Computed values

Hf2NbVN4 [C2/m], -1.6% uniaxial strain along [010] | DFT (PBEsol) | longest N–neighbour distance in the first coordination sphere: 2.247 Å | average transverse strain: 0.461 %
Mg$_{2}$GeSiN$_{4}$ [Pc, no. 7], -0.8% uniaxial strain along [100] | DFT (PBEsol) | longest N–neighbour distance in the first coordination sphere: 2.105 Å | average transverse strain: 0.181 %
AlB$_{3}$N$_{3}$P [Pmm2, no. 25] | PBE+D3(BJ) | longest N–neighbour distance in the first coordination sphere: 1.566 Å
Hf$_{6}$ZrTaN$_{8}$ [Fmm2, no. 42], +2% biaxial strain in the (100) plane | DFT (PBEsol) | longest N–neighbour distance in the first coordination sphere: 2.315 Å | (100) out-of-plane strain: -1.037 %
SiGe5N8 [Pm], +1% biaxial strain in the (001) plane | DFT-LDA | longest N–neighbour distance in the first coordination sphere: 1.873 Å | (001) out-of-plane strain: -0.859 %
Sn2Ge3SiN8 [Cm], +2.4% uniaxial strain along [001] | DFT (PBEsol) | longest N–neighbour distance in the first coordination sphere: 2.158 Å | average transverse strain: -0.525 %
Hf$_{3}$ZrTi$_{2}$N$_{6}$ [P$\bar{1}$, no. 2], -1.6% biaxial strain in the (001) plane | r2SCAN meta-GGA | longest N–neighbour distance in the first coordination sphere: 2.254 Å | (001) out-of-plane strain: 1.219 %
GeSi$_{2}$N$_{4}$ [Pm, no. 6], +0.8% uniaxial strain along [100] | DFT (PBEsol) | longest N–neighbour distance in the first coordination sphere: 1.840 Å
Y$_{2}$ScInN$_{4}$ [C2/m, no. 12], -1% biaxial strain in the (100) plane | DFT (PBE) | longest N–neighbour distance in the first coordination sphere: 2.426 Å | (100) out-of-plane strain: 0.509 %
Y$_{3}$In$_{2}$Al$_{3}$N$_{8}$ [Cm, no. 8], -2.4% biaxial strain in the (001) plane | DFT (PBEsol) | longest N–neighbour distance in the first coordination sphere: 2.473 Å | (001) out-of-plane strain: 2.102 %
Ta3N5 [Cmcm] | DFT (PBEsol) | longest N–neighbour distance in the first coordination sphere: 2.247 Å
ordered Ta$_{0.4}$Nb$_{0.6}$N [C2/m, no. 12], at 4 GPa | r2SCAN meta-GGA | longest N–neighbour distance in the first coordination sphere: 2.331 Å | volumetric change: -1.202 %
ordered Sc$_{0.875}$In$_{0.125}$N [P2/m, no. 10], +1.5% biaxial strain in the (001) plane | DFT (PBE) | longest N–neighbour distance in the first coordination sphere: 2.366 Å | (001) out-of-plane strain: -0.658 %
ordered Sc$_{0.5}$In$_{0.5}$N [Pmm2, no. 25] | DFT (PBEsol) | longest N–neighbour distance in the first coordination sphere: 2.333 Å
Ta2Nb3C2N3 [Amm2], +1.2% biaxial strain in the (001) plane | r2SCAN meta-GGA | longest N–neighbour distance in the first coordination sphere: 2.273 Å | (001) out-of-plane strain: -0.692 %
HfZrMo2N4 [Pmm2], +1% biaxial strain in the (001) plane | r2SCAN meta-GGA | longest N–neighbour distance in the first coordination sphere: 2.264 Å | (001) out-of-plane strain: -0.634 %